With r2SCAN on r2SCAN+rVV10 geometries, we obtain for a Si atom (in Cl3Si; bonded to 3 Cl, and to Si of the surface) of the adsorbed product of the step SiCl3* → SiCl2* + Cl* (earlier: Si2Cl6 dissociates at its bond to SiCl3; SiCl3 = trichlorosilyl) on p(2×2) asymmetric-dimer reconstruction of clean Si(100) (coverage 0.85 per nm²) (remark: the product may have lower forms) a ground-state partial charge on Si from Bader analysis of 1.94 e, a q_Bader(Si) with the core hole (hole charge included) of 1.32 e and a ΔN_Bader of the adsorbate (core-hole state minus ground state, overestimates charge transfer) of 0.59.
With r2SCAN on r2SCAN+rVV10 geometries, we obtain for a Si atom (bonded to N and 3 C) of intact adsorbed SiMe3(NMe2) on bare Ta(110) (coverage 0.81 per nm²) a ground-state partial charge on Si from Bader analysis of 2.83 e, a q_Bader(Si) with the core hole (hole charge included) of 2.04 e and a ΔN_Bader of the adsorbate (core-hole state minus ground state, overestimates charge transfer) of 0.44.
Calculations on a Si atom (in SiH3; bonded to 3 H, and to Al of the surface) of the adsorbed product of the step SiH3(NiPr2) → SiH3* + NiPr2* on pristine Al(111) (coverage 0.91 per nm²) with r2SCAN on r2SCAN+rVV10 geometries (remark: the product may have lower forms) yield a ground-state partial charge on Si from Bader analysis of 1.38 e, a q_Bader(Si) with the core hole (hole charge included) of 0.78 e and a ΔN_Bader of the adsorbate (core-hole state minus ground state, overestimates charge transfer) of 0.62.
Calculations on an Si atom inserted into amorphous TaB2 (relaxed from the largest voids, mean over sites) with r²SCAN (remark: a learned potential made the glass) yield a net Bader charge on Si at the saddle point of the lowest-barrier jump of 0.63 e, a Bader volume of Si at the transition state of the easiest hop of 11.5 Å³, a Si magnetic moment at the saddle point of the easiest hop of 0 Bohr magnetons and a distance between Si and the closest neighboring atom at the saddle point of the lowest-barrier jump of 2.02 Å.
With r2SCAN on r2SCAN+rVV10 geometries, we obtain for a Si atom (in SiH2; bonded to 2 H, and to 4 Mo of the surface) of reacted SiH3Cl (split into SiH2 (on Mo), H (on Mo) and Cl (on Mo)) on pristine Mo(110) (coverage 0.89 per nm²) (remark: other products may be lower) a ground-state partial charge on Si from Bader analysis of 0.68 e, a q_Bader(Si) with the core hole (hole charge included) of -0.12 e and a ΔN_Bader of the adsorbate (core-hole state minus ground state, overestimates charge transfer) of 1.19.
With r²SCAN, we obtain for interstitial Au (Au_i) in 4H-SiC [P63mc] (4H polytype, charge +1, on the Si site with 4 C at 1.89 to 1.90 Å, atom: Si with 4 C at 1.83 to 1.95 Å, 1 Au at 2.27 Å and 5 Si at 2.41 to 2.56 Å, part of the defect) a ground-state q_Bader(Si) of 2.75 e.
With r2SCAN on r2SCAN+rVV10 geometries, we obtain for a Si atom (bonded to 2 N and 2 C) of intact adsorbed SiMe2(NMe2)2 on pristine Cu(100) (coverage 0.99 per nm²) (remark: the hole is probably overscreened in this small cell) a q_Bader(Si) with the core hole (hole charge included) of 2.32 e and a ΔN_Bader of the adsorbate (core-hole state minus ground state, overestimates charge transfer) of 0.42.
Calculations on Si hopping between interstitial positions in TaB2 [P6/mmm] with r²SCAN yield a QB(Si, TS) from Bader charge analysis of 1.39 e, a magnetic moment of Si at the transition state of 0 Bohr magnetons, a transition-state relaxation volume of 22.6 Å³, a nearest silicon-boron distance at the transition state of 1.90 Å and a nearest silicon-tantalum distance at the transition state of 2.19 Å.
Calculations on interstitial H adjacent to an O vacancy (H_i–V_O) in zircon-type ZrSiO4 (charge -3) with r²SCAN yield a QTAIM charge of a single Si atom 1.4 Å away from the defect centre of 1.78 e, a QTAIM charge of a single Zr atom 1.6 Å away from the defect centre of 1.93 e, a QTAIM charge of a single Zr atom 2.1 Å away from the defect centre of 2.33 e, a QTAIM charge of a single O atom 2.3 Å away from the defect centre of -1.46 e, a QTAIM charge of a single O atom 2.5 Å away from the defect centre of -1.51 e and a net Bader charge of one oxygen atom located 2.6 Å from the center of the defect, for the lower-valued of 2 kinds of site there of -1.49 e.
With r2SCAN on r2SCAN+rVV10 geometries, we obtain for a Si atom (in C3H9Si; bonded to 3 C, and to 3 Co of the surface) of the adsorbed product of the step SiHMe3 → SiMe3* + H* on bare Co(0001) (coverage 1.19 per nm²) (remark: the product may have lower forms) a ground-state partial charge on Si from Bader analysis of 1.99 e, a q_Bader(Si) with the core hole (hole charge included) of 1.06 e and a ΔN_Bader of the adsorbate (core-hole state minus ground state, overestimates charge transfer) of 0.87.
With r2SCAN on r2SCAN+rVV10 geometries, we obtain for a surface Si atom (bonded to 3 N, and to C and Mg of the adsorbate; 0.2 Å below the adsorbate-free surface's top heavy atom) beside reacted MgCp2 (split into C5H5Mg (on N and Si) and C5H5 (on Si)) on clean β-Si3N4(0001) surface (coverage 0.67 per nm²) (remark: the surface is metastable, as it has a lower form; other products may be lower) a ground-state partial charge on Si from Bader analysis of 2.84 e and a q_Bader(Si) with the core hole (hole charge included) of 2.37 e.